Computed values

The band of the Si-O stretch of OH bonded to Si (mixed with the motion of the slab's own bonds; bend of OH bonded to Si; the higher in wavenumber of 2 such; 2 modes per cell) at the reacting site after the step O-HfBr3* + H2O → O-HfBr2(OH)* + HBr (earlier: HfBr4 binds at O-H and loses Br as HBr) on α-cristobalite SiO2(101) slab bearing 4.9 single silanols (≡Si-OH) per square nanometer of surface (in-plane cell area of 1.6 nm²) was studied in rev-vdW-DF2 (remark: such values missed their lab check in r2SCAN+rVV10; the product may have lower forms), where its intensity-weighted mean harmonic frequency equals 929 1/cm.